Computed values

Within PBEsol (partly with r²SCAN force constants) + T-matrix and Boltzmann transport, the I_C defect in zinc blende SiC (q = +1, defect density 1×10²⁰ cm⁻³, without phonon-carrier scattering) (remark: the same calculation in r2SCAN missed its lab check on dopants that give free carriers; the defect's scattering is probably a little low; may not be converged in the phonon mesh; from a small supercell, whose images affect the defect strongly) is found to have a lattice thermal conductivity at 300 K (free paths limited by boundaries to 20 nm) of 28.6 W/(m K), a lattice thermal conductivity at 300 K (free paths limited by boundaries to 100 nm) of 60.5 W/(m K) and a lattice thermal conductivity at 300 K (free paths limited by boundaries to 1000 nm) of 92.2 W/(m K).